First-principles data

compound	space group	method	result	measured
TiO2	P3_121	PBE	E_f -3.00 eV atom⁻¹	TiO2 (phase not stated): formation enthalpy -218 kcal/mol (291 K, crystalline)
PtPd3Si4	Pm	PBE	DOS near EF (about ±0.2 eV) 0.290 states/eV per atom	-